First-principles data

- V_O in a-In-Ga-Zn-O (In:Ga:Zn = 3:2:1): HSE06 (remark: a learned potential made the glass; not checked against measurements) standard deviation over samples of the long-range migration barrier from the deepest site, charge +2 0.21 eV